Simulation summary

| Compound | Case | Method | Remark | E_ads of the molecule (negative = bound) [eV] |
|---|---|---|---|---|
| OH-terminated amorphous SiO₂ (4.1 OH nm⁻²) | Hf(NO3)4 adsorbed on a full inhibitor layer of acetic acid (bound by AcOH + OH* → C2H3O2* + H2O; 3.4 per nm²), supercell area of 1.45 nm² | optB88-vdW//r2SCAN+rVV10 | not checked against measurements; one patch of a glass that a learned potential made; the slab has a lower form | -1.59 |